crystal	space group	system	theory	remark	electronic DOS in a window of about ±0.2 eV centered on the Fermi energy [states/eV per atom]
In5Sb4As	R3m	on the lattice of Ga5Sb4As	PBE+D3(BJ)	doubtful	0.024